Calculated properties

Task: estimate the PET-OMat-S (machine-learned potential) result for Ti2ZnAl3 in R-3m.
Answer: lowest optical phonon frequency at Γ (imaginary shown as negative) 96.42 cm⁻¹